Simulation summary

SiO2(101) surface (α-cristobalite) bearing 4.9 OH/nm² as single silanols, reaction O-Co(C5H5)* + iPrOH → O-Co(OiPr)* + CpH (co-reactant's ligand exchange; following O-H* + CoCp2 → O-Co(C5H5)* + CpH; the grafted Co is bonded to one O and one OH of the surface), slab model with a 1.63 nm² lateral cell by HSE06-D3(BJ)//r2SCAN+rVV10 (remark: not checked against measurements; a second program differs on some of this step's energies; the reference surface isn't in its lowest form; the reference surface relaxed to a lower form) → reaction energy (from the separated reactants to the separated products) 0.45 eV, reaction energy (from the separated reactants to the adsorbed products, before desorption) -0.24 eV, desorption energy of the gaseous product 0.69 eV
bare germanium (001) surface with a 2×1 reconstruction, band of the symmetric B-H stretch of BH2 bonded to two Ge (one mode per cell) at the reacting site after the step BH3(g) → BH2* + H* (at the two atoms of one dimer (bare Ge and bare Ge)), computational cell 2.6 nm² in area by rev-vdW-DF2 (remark: other bonds also changed, which the equation doesn't show; the product may have lower forms) → harmonic wavenumber 2428 cm-1
amorphous Ta2O5, reaction Ta-O + HCl → Ta-Cl + H-O of one molecule with one Ta-O bond, at one 1.9 Å bond picked as typical, with the attacked Ta bonded to 6 O, and the leaving O to 2 Ta at an angle of 141° to the bond, in the product by r2SCAN+rVV10 (remark: a learned potential made the glass; other bonds change too; the molecule splits at another bond first; the attacked bond doesn't fully break) → Bader charge of the attacked Ta 2.89 e, Bader charge of the leaving O -1.30 e, Bader charge of the molecule's Cl -0.59 e, Bader charge of the transferred H 0.67 e
AlP (F-43m) with Se replacing 1.56% of the P atoms (3.8×10²⁰ cm⁻³), neutral dopants arranged periodically, fixed undoped r2SCAN cell, without spin-orbit interaction by TASK on r2SCAN geometries (remark: not checked against measurements) → band velocity relative to the undoped band's (corrected for the array's band folding, at the Fermi surface) 1.01, spectral weight kept by the unfolded band (at the Fermi surface) 92 %, share of the band on Se (at the Fermi surface) 1.7 %, share of the band on the replaced atom before doping (at the Fermi surface) 0.8 %
amorphous ternary oxide containing indium and gallium in a mole ratio of 1 to 2, O atom (bonded to 1 In and 2 Ga at 1.82 to 2.22 Å), undefected host, quenched structure no. 6 by LAK on r2SCAN geometries (remark: such values missed their lab check; a learned potential made the glass) → quadrupole coupling C_Q of ¹⁷O 4.64 MHz
gas-phase ligand exchange Ru(EtCp)(dmpd) + AlCl3 → Ru(dmpd)Cl + Al(EtCp)Cl2, dmpd: 2,4-dimethylpentadienyl by ωB97X-D3(BJ) → reaction entropy at 298 K and 1 bar 35.8 J/(mol K), zero-point contribution to the reaction enthalpy -1.6 kJ/mol
decomposition of Si3H8* to SiH3SiH2SiH2* + H* over Co/Si-terminated CoSi(100) in the presence of coadsorbed CO (3.4 nm⁻²), slab area 1.17 × 10⁻¹⁴ cm² per cell by harmonic transition-state theory on optB88-vdW//rev-vdW-DF2 (remark: the same calculation in rev-vdW-DF2 missed its lab check on clean surfaces' barriers) → log10 of the reaction probability per collision from the gas (300 °C, if the layer doesn't block it) 0.0
pre-reaction complex of the gas-phase protonolysis WOCl4 + HN(CH3)2 → WO(N(CH3)2)Cl3 + HCl, S = 0 by r2SCAN-D4//ωB97X-D3(BJ) (remark: not checked against measurements) → enthalpy at 298 K relative to the separated reactants -96.8 kJ/mol
Cu(111) (clean surface), C atom (bonded to 2 H and 2 C; one of 2 alike) of intact adsorbed trimethyl(pyrrolidino)silane, coverage 0.67 × 10¹⁴ cm⁻² by r2SCAN ΔSCF on r2SCAN+rVV10 geometries (remark: not checked against measurements) → core-level C 1s binding-energy shift (relative to C bonded to 2 H and 2 C in gaseous SiMe3(NC4H8), after adding the adsorbate-free surface's work function) -0.83 eV, initial-state part of the C 1s shift (relative to C bonded to 2 H and 2 C in gaseous SiMe3(NC4H8), after adding the adsorbate-free surface's work function) 1.22 eV, final-state (screening) part of the C 1s shift (relative to C bonded to 2 H and 2 C in gaseous SiMe3(NC4H8), after adding the adsorbate-free surface's work function) -2.05 eV
amorphous ternary oxide containing indium and gallium in a mole ratio of 1 to 1, O atom (neighbours Ga at 1.94 Å (which has 4 O), Ga at 1.97 Å (5 O), In at 2.04 Å (4 O)), pristine structure from quench run 7, 1 eV line broadening, absolute energy scale set by the measured peak of ZnO by r2SCAN with a full core hole (remark: such values missed their lab check; a learned potential made the glass) → onset of the O K-edge absorption (where the cross-section reaches 0.25 Mb) 530.77 eV, centroid of the O K-edge absorption (over 528 to 548 eV) 538.77 eV, peak energy of the O K-edge absorption (1st of 3 peaks) 534.7 eV, peak energy of the O K-edge absorption (2nd of 3 peaks) 537.6 eV, peak energy of the O K-edge absorption (3rd of 3 peaks) 541.1 eV
Si0.5Ge0.5(100) with OH-terminated Si and H-terminated Ge on every dimer, on alternate sides of the row, reaction O-H* + SiH3(NiPr2) → O-SiH3* + HNiPr2 (first ligand exchange), slab model with a 1.22 nm² lateral cell by ωB97M-V//r2SCAN+rVV10 (remark: not checked against measurements; one random arrangement of the alloy) → adsorption energy before reaction (negative if bound) -0.75 eV, reaction energy (from the separated reactants to the separated products) -0.86 eV, reaction energy (from the separated reactants to the adsorbed products, before desorption) -1.27 eV, desorption energy of the gaseous product 0.41 eV
4H-SiC [P63mc], gallium–chlorine complex (Ga_{Si}–Cl_{C}), 4H polytype, charge -2, on the C site with 4 Si at 1.88 to 1.90 Å and the Si site with 4 C at 1.88 to 1.89 Å, atom: Cl with 3 Si at 2.13 to 2.60 Å and 1 Ga at 2.30 Å, part of the defect by r2SCAN → Bader charge of Cl (ground state) -0.82 e
m-HfO2, scandium–lutetium complex (Sc_{Hf}–Lu_{Hf}), lowest formation energy configuration for each q by r2SCAN (remark: not checked against measurements) → lowest principal value of the elastic dipole (positive if it expands the crystal) (charge 0) 5.2 eV, middle principal value of the elastic dipole (positive if it expands the crystal) (charge 0) 9.6 eV, highest principal value of the elastic dipole (positive if it expands the crystal) (charge 0) 15.3 eV
Ir(111) (clean), band of the skeletal bend at N bonded to two C, Hf and Ir (mixed with the Hf-N stretch of N bonded to two C, Hf and Ir; the higher in wavenumber of 2 such; one mode per cell) at the reacting site after the step Hf(NMe2)4 → Hf(NMe2)3* + NMe2*, computational cell 1.0 nm² in area by rev-vdW-DF2 (remark: such values missed their lab check in r2SCAN+rVV10; the product may have lower forms) → harmonic wavenumber 525 cm-1
B2H6/GaAs(110) adsorption system with a bare substrate, non-dissociative adsorption, θ = 0.74 nm⁻² by r2SCAN+rVV10 → net Bader charge on the adsorbate 0.01 e, vacuum level shift on adsorption -0.22 eV
cubic BAs, hydrogen–arsenic complex (H_{i}–As_{B}), charge +1, atom: B with 4 As at 2.06 to 2.08 Å, 3.4 Å from the defect by PBEsol ΔSCF on r2SCAN geometries (remark: such values missed their lab check, which had only other elements; one k-point can split like atoms by about 0.3 eV) → core-level B 1s binding-energy shift (relative to the perfect crystal) 0.46 eV
a-In–Ga–Zn–O with cation ratio In:Ga:Zn = 2:3:1, Ga atom (bonded to 5 O at 1.87 to 2.12 Å), undefected host, quenched structure no. 4 by r2SCAN with semicore states (remark: such values missed their lab check; a learned potential made the glass) → quadrupole coupling C_Q of ⁷¹Ga 13.4 MHz
TiC [Fm-3m], cadmium incorporated on the carbon sublattice (Cd_{C}) by r2SCAN (remark: not checked against measurements) → solution energy (against bulk Cd and diamond) 5.73 eV
a-In–Ga–Zn–O with cation ratio In:Ga:Zn = 2:1:2, O atom (bonded to 2 In, 1 Ga and 1 Zn; 2.68 Å from the defect) at interstitial H (charge -1; as a hydroxyl; nearest metals Zn at 2.4 Å, In at 2.5 Å, Zn at 2.7 Å, In at 2.9 Å and In at 3.0 Å) by LAK on r2SCAN geometries (remark: such values missed their lab check; a learned potential made the glass; it may ionize in a larger cell; metals trap two of the electrons, and in HSE06 such forms are almost never as stable as charge +1) → quadrupole coupling C_Q of ¹⁷O 1.72 MHz
aqueous equilibrium [WO3(H3SiO4)]⁻ + H4SiO4 + H2O ⇌ [WO2(H3SiO4)2(OH)(H2O)]⁻, ligand, in any protonation state: silicate by r2SCAN-D4/SMD//B3LYP-D4 with 12 explicit outer waters (remark: not checked against measurements, and ωB97M-V/SMD's mean absolute error on binding constants is 2.5 log units) → log10 of the equilibrium constant at 25 °C -3.0
Ni2Al3 [P-3m1], unsupported 0.2-nm-thick nanosheet with (11-20) faces, made, conduction along [0001] at 300 K, thickness of 1 atomic plane by RPBE on rescaled r2SCAN geometries (remark: not checked against measurements) → ballistic conductance per width 3.46 G₀/nm, ballistic conductance per cross-sectional area 1.32 ×10¹⁵ S/m², ratio to the bulk's ballistic conductance per area 2.94, ratio to the bulk's conductivity (at the same constant relaxation time) 2.34
β-Si3N4(0001) surface with 6.0 OH/nm² and 6.0 NH/nm², reaction O-H* + AlMe3 → O-AlMe2* + CH4 (first ligand exchange), simulation box cross-sectional area: 1.50 nm2 by r2SCAN+rVV10 (remark: not checked against measurements) → adsorption energy before reaction (negative if bound) -1.20 eV, reaction energy (from the separated reactants to the separated products) -2.00 eV, reaction energy (from the separated reactants to the separated products, at the best site found) -2.22 eV, reaction energy (from the separated reactants to the adsorbed products, before desorption) -2.29 eV, desorption energy of the gaseous product 0.29 eV
Sr-Si co-doped wurtzite AlN with 4.17% Sr and 4.17% Si on the cation sites, stress-free, single Al44Sr2Si2N48 special quasirandom structure, collective polarization reversal through the hexagonal-BN-like intermediate by r2SCAN (remark: the same calculation in r2SCAN+rVV10 missed its lab check; real films switch at far lower fields) → intrinsic coercive field from the path's steepest slope (forward) 36.4 MV/cm, intrinsic coercive field from the path's steepest slope (backward) 37.1 MV/cm
diamond cubic Si [Fd-3m], Se on Si's site next to interstitial F, in its lowest form at each charge by DD-r2SCAN → lowest principal value of the elastic dipole (positive if it expands the crystal) (charge 0) 2.9 eV, middle principal value of the elastic dipole (positive if it expands the crystal) (charge 0) 5.2 eV, highest principal value of the elastic dipole (positive if it expands the crystal) (charge 0) 19.5 eV
reaction Al(CH3)3* → Al(CH3)2* + CH3* on Rh(211) precovered with 1.7 acac per nm², 1.78 nm² cell, acac: acetylacetonate by RPBE//rev-vdW-DF2 (remark: an adsorbed state may be short-lived; it may split as it lands; only an estimate, as no saddle converged) → activation barrier from the adsorbed reactant 0.29 eV
uncoated rutile-phase SnO2(110), ordered monolayer of the phosphonic acid C6H6F9O3P (R-PO(OH)2 → RPO3H* + H*, R = 1H,1H,2H,2H-perfluorohexyl, H* on a surface anion), molecular coverage 3.11 nm⁻², 2 per periodic cell by rev-vdW-DF2 (remark: this kind of calculation missed its lab check; sensitive to the slab's thickness; such changes were mostly too negative; a proton has passed between the heads, so the equation gives their average form) → change in work function on coating (the step in the vacuum level, with no band bending) 0.12 eV
planar-constrained hexagonal h-AlN with 8.33% of the cations replaced by Mg and 8.33% by Si, epitaxially strained to the (0001) plane of the wurtzite phase at 0% biaxial strain, single Al40Mg4Si4N48 SQS by HSE06 on r2SCAN+rVV10 geometries (remark: not checked against measurements) → energy relative to the wurtzite film 417.7 meV per formula unit
BN [F-43m], magnesium–carbon complex (Mg_{B}–C_{B}), charge -2, atom: N with 1 C at 1.41 Å, 2 B at 1.50 to 1.52 Å and 1 Mg at 1.82 Å, 1.4 Å from the defect by HSE06 ΔSCF on r2SCAN geometries (remark: such values missed their lab check) → core-level N 1s binding-energy shift (relative to the perfect crystal) -1.71 eV
gaseous C2F5CN, name: pentafluoropropionitrile by binary-encounter-Bethe (BEB) theory on G0W0 levels//ωB97X-D3(BJ) (remark: not checked against measurements) → electron energy at the peak of the ionization cross section 112 eV
α-Al2O3 [R-3c], Os on Al's site, charge +2, spin 3/2, about C3 symmetry, nucleus: Os with 6 O at 1.91 to 1.96 Å, part of the defect and with the most spin by HSE06 (remark: transition-metal guests' couplings missed their lab check; the orbital term is left out, and may be large; the isotropic part lacks core polarization; in a test radical the isotropic part was over 25% off the all-electron value) → axial ¹⁸⁹Os hyperfine coupling b (A∥ = a + 2b) 0.82 MHz
Σ3 (111)[1-10] symmetric tilt grain boundary in fcc Ag, tension along z (GB normal) at 0 K, εxx = εyy = 0, 12-site bicrystal, min. width 2.9 Å, inter-GB distance 14 Å, ENCUT = 450 eV, εzz referred to the pure bicrystal length, σzz > 0 for tension by PBEsol → normal stress (at 18% strain) 15.5 GPa
perovskite-phase CaTiO3 with Nd occupying 3 of the Ca sites and Al occupying 3 of the Ti sites in 8 formula units, single quasirandom atomic arrangement, relaxed to σij = 0 by PBEsol (remark: not checked against measurements; the perovskite cell's tilts and polarity may come from its cation order) → energy relative to 0.625 perovskite CaTiO3 + 0.375 perovskite NdAlO3 42.5 meV per formula unit